DFT results

LuAuIn in P-62m, r2SCAN-relaxed structure
functional: r2SCAN + Boltzmann transport with a constant mean free path
remark: this method missed its lab check; so anisotropic that a polycrystal's value can lie far from the mean
apparent carrier density 1/(e·abs(⟨RH⟩)) at 295 K: 0.331 ×10²² cm⁻³
Hall mobility at 295 K normalized to a 1 nm mean free path: 7.86 cm²/Vs

antiperovskite Y3InC, r2SCAN-relaxed structure
functional: HSE06 + Boltzmann transport with a constant mean free path
remark: the same calculation in r2SCAN missed its lab check; its Fermi surface is small, so slight doping could change this greatly
apparent carrier density 1/(e·abs(⟨RH⟩)) at 295 K: 0.0310 ×10²² cm⁻³
Hall mobility at 295 K normalized to a 1 nm mean free path: 7.98 cm²/Vs